MACE-MPA-0 (machine-learned potential) predicts that Ni [Fm-3m] (+1.5% uniaxial strain along [111], other dimensions held) has an energy relative to the unstrained cell of 2.923 meV/atom and a uniaxial stress, positive in tension of 5.610 GPa. PET-OMat-S (machine-learned potential) gives OsRuZr8 [P-1] (+0.8% uniaxial strain along [001]) an energy relative to the unstrained cell of 0.562 meV/atom and a uniaxial stress, positive in tension of 1.063 GPa. MACE-MPA-0 (machine-learned potential) gives AgAu3Pd4V4 [C2] (-1% biaxial strain in the (001) plane) an energy relative to the unstrained cell of 1.322 meV/atom and a mean in-plane stress, positive in tension of -1.420 GPa. GGA-PBEsol predicts that Sr3Mg2P4 [C2/m] (-1% biaxial strain in the (100) plane) has an energy relative to the unstrained cell of 1.980 meV/atom and a mean in-plane stress, positive in tension of -1.258 GPa. PET-OMAD-S (machine-learned potential) predicts that Cs3NaTe4 [Immm] (+0.8% uniaxial strain along [001]) has an energy relative to the unstrained cell of 0.224 meV/atom and a uniaxial stress, positive in tension of 0.192 GPa. GFN1-xTB (tight binding) predicts that Ir8Ru [I4/mmm] (+3% uniaxial strain along [100]) has an energy relative to the unstrained cell of 11.06 meV/atom and a uniaxial stress, positive in tension of 6.840 GPa. PET-OMAD-S (machine-learned potential) predicts that MoO12W3 [I4mm] (-2.4% uniaxial strain along [100]) has an energy relative to the unstrained cell of 12.02 meV/atom and a uniaxial stress, positive in tension of -11.42 GPa. GFN1-xTB (tight binding) gives PtZr3S6Se2 [R-3m] (+1.6% uniaxial strain along [0001]) an energy relative to the unstrained cell of 0.534 meV/atom and a uniaxial stress, positive in tension of 0.524 GPa. PET-OMAD-S (machine-learned potential) predicts that Sc5Ge3 [P63/mcm] (-1.5% biaxial strain in the (0001) plane) has an energy relative to the unstrained cell of 6.211 meV/atom and a mean in-plane stress, positive in tension of -3.504 GPa. PET-OMAD-S (machine-learned potential) predicts that Cd3HgS4 [Amm2] (+1.5% biaxial strain in the (010) plane, other dimensions held) has an energy relative to the unstrained cell of 4.658 meV/atom and a mean in-plane stress, positive in tension of 1.846 GPa. MEAM (force field) predicts that CoMn [P3m1] (+2.4% biaxial strain in the (10-10) plane) has an energy relative to the unstrained cell of 10.10 meV/atom and a mean in-plane stress, positive in tension of 5.599 GPa. vdW-DF-C09 predicts that Al2PbRb2Sn [P4mm] (+4.5% shear strain between [110] and [001]) has an energy relative to the unstrained cell of 1.796 meV/atom and a shear stress of 0.402 GPa. r²SCAN gives ZrRh6Al [P4/mmm] (+2% biaxial strain in the (001) plane) (remark: doubtful) an energy relative to the unstrained cell of 9.591 meV/atom. MACE-MPA-0 (machine-learned potential) gives Cu5InZn4 [P4/mmm] (+1.6% uniaxial strain along [110], other dimensions held) an energy relative to the unstrained cell of 1.863 meV/atom and a uniaxial stress, positive in tension of 2.622 GPa. PET-OMat-S (machine-learned potential) gives AlCZr3 [Pm-3m] (+0.5% biaxial strain in the (001) plane) an energy relative to the unstrained cell of 0.751 meV/atom and a mean in-plane stress, positive in tension of 1.310 GPa. GGA-PBEsol predicts that F7GaRbSc [Amm2] (+2.4% uniaxial strain along [001], other dimensions held) has an energy relative to the unstrained cell of 1.799 meV/atom and a uniaxial stress, positive in tension of 2.459 GPa. HSE gives Ba2BiCu4Sn3 [P-4m2] (+1% biaxial strain in the (100) plane) an energy relative to the unstrained cell of 1.484 meV/atom and a mean in-plane stress, positive in tension of 0.946 GPa. GGA-PBEsol gives Ir6NiRu [Cmmm] (+1.2% biaxial strain in the (001) plane) an energy relative to the unstrained cell of 8.777 meV/atom and a mean in-plane stress, positive in tension of 8.642 GPa. MACE-MPA-0 (machine-learned potential) gives HfPbRh [Pnma] (+0.75% uniaxial strain along [100]) an energy relative to the unstrained cell of 0.258 meV/atom and a uniaxial stress, positive in tension of 0.559 GPa. SevenNet-l3i5 (machine-learned potential) gives trigonal BaSi2 [P-3m1] (+1.6% uniaxial strain along [11-20]) an energy relative to the unstrained cell of 0.766 meV/atom and a uniaxial stress, positive in tension of 0.580 GPa. Stillinger-Weber (force field) predicts that Hg3S2Se2Zn [Cmm2] (-3% uniaxial strain along [100], other dimensions held) has an energy relative to the unstrained cell of 6.613 meV/atom and a uniaxial stress, positive in tension of -2.670 GPa. PET-OMat-S (machine-learned potential) gives wolframite InO4Ta (-3% uniaxial strain along [100]) an energy relative to the unstrained cell of 4.632 meV/atom and a uniaxial stress, positive in tension of -3.898 GPa. PET-OMAD-S (machine-learned potential) gives HfNi2Ru4Zn [Amm2] (-2.25% biaxial strain in the (001) plane) an energy relative to the unstrained cell of 15.95 meV/atom and a mean in-plane stress, positive in tension of -8.648 GPa. PET-OMAD-S (machine-learned potential) gives Cd3MgSe3Te [Pmm2] (+0.5% biaxial strain in the (001) plane) an energy relative to the unstrained cell of 0.371 meV/atom and a mean in-plane stress, positive in tension of 0.515 GPa.